DFT results

When the gas-phase protolysis Cu(P(CH3)3)Cp + N2H4 → Cu(P(CH3)3)(NH2NH) + CpH is calculated with ωB97X-D3(BJ), the activation entropy at 298 K and 1 bar (from separated reactants, singlet path) is -169.8 J/(mol K) and the zero-point contribution to the activation enthalpy (from separated reactants, singlet path) is -5.3 kJ/mol.

We ran ωB97X-D3(BJ) on the gas-phase oxidative addition Co(CH2CHCH2)(CO)2 + CH4 → CoH(CH2CHCH2)(CH3)(CO)2 and found that its activation entropy at 298 K and 1 bar (from separated reactants, singlet path) is -148.2 J/(mol K) and its zero-point contribution to the activation enthalpy (from separated reactants, singlet path) is 1.4 kJ/mol.